Simulation summary

YSc2Rh (Pnma) by r2SCAN → atomic volume 23.3 Å^3/atom